HSE06+D3 gives Ge1 Mg1 O3 in P21/m (+3% uniaxial strain along [010], other dimensions held) (remark: doubtful) an orientationally averaged effective hole mass (harmonic average) of 2.860 m_0.

rVV10 predicts that C26H26F2N2S3 in P-1 (remark: doubtful) has an orientationally averaged effective hole mass (harmonic average) of 2.810 m_0.

MS0 gives Cd2 Mg4 S5 Se1 in P3m1 (+1.5% shear strain between [11-20] and [0001]) an orientationally averaged effective hole mass (harmonic average) of 0.498 m_0.

DFT-PBEsol gives MgLu2SiSe6 in R-3 an orientationally averaged effective hole mass (harmonic average) of 0.191 m_0.